Computed values

According to G0W0@ωB97X-D3(BJ)//ωB97X-D3(BJ), gaseous MeOCH2CH2OMe (name: 1,2-dimethoxyethane) has a vertical ionization energy from occupied level 7 (counted from the HOMO, degenerate levels as one) of 14.8 eV, a vertical ionization energy from occupied level 8 (counted from the HOMO, degenerate levels as one) of 15.2 eV, a vertical ionization energy from occupied level 9 (counted from the HOMO, degenerate levels as one) of 15.7 eV, a vertical ionization energy from occupied level 10 (counted from the HOMO, degenerate levels as one) of 16.0 eV, a vertical ionization energy from occupied level 11 (counted from the HOMO, degenerate levels as one) of 16.4 eV and a vertical ionization energy from occupied level 12 (counted from the HOMO, degenerate levels as one) of 17.0 eV.

According to LAK on r2SCAN geometries, an O atom (bonded to 3 Ga; 3.86 Å from the defect) at interstitial H (charge -1; as H on metal; nearest metals Ga at 1.6 Å, Ga at 2.7 Å, Zn at 3.0 Å, Zn at 3.0 Å and Ga at 3.1 Å) in amorphous Ga-Zn mixed oxide with a molar Ga-to-Zn ratio of 2:1 (remark: such values missed their lab check; a learned potential made the glass; usually not the lowest form at this charge) has a ¹⁷O QCC (C_Q) of 3.75 MHz.

According to optB88-vdW//rev-vdW-DF2, Al(CH3)3* ⟶ Al(CH3)2* + CH3* on Al/Ir-terminated IrAl(110) with an Cl areal density of 7.8 atoms per nm² (1.02 nm² surface supercell) (remark: this method puts whole depositions too far uphill; the layer rearranges into a higher form than its reference, and a lower one may exist; it may split as it lands) has an energy of reaction with all species adsorbed separately of -0.01 eV.

According to r2SCAN meta-GGA, C diffusion along the coincidence interface of Mo(110) with N-terminated wurtzite AlN(000-1) (near-coincidence 6:5 cell, rotated through 19.5°, AlN layer under 1.4% and -0.6% in-plane strain) (remark: this method missed its lab check; an idealized interface; some host atoms leave their sites in the lowest form) has a solute segregation energy from the preferred site in bulk molybdenum (negative for binding) of -1.25 eV.